DFT results

amorphous In-Ga-Zn oxide (In:Ga:Zn = 1:4:1), O atom (bonded to 1 Ga and 2 Zn; 2.63 Å from the defect) at an O vacancy with one H 2.0 Å away (charge -1; as H on metal; the missing O was bonded to 1 In and 2 Ga; the metals nearest to the vacant site are Ga at 1.5 Å, In at 1.6 Å, Ga at 2.3 Å, Ga at 3.3 Å and Zn at 3.6 Å) by r2SCAN (remark: not checked against measurements; a learned potential made the glass; metals trap two of the electrons, and in HSE06 such forms are almost never as stable as charge +1; without the cell's charged background, about 0.2 eV higher per unit of positive charge; with the core hole its sign may differ) → initial-state ΔBE(O 1s) vs. the O mean in the defect-free film -0.20 eV, initial-state oxygen 1s core-electron binding energy minus that of the same atom without the defect -0.06 eV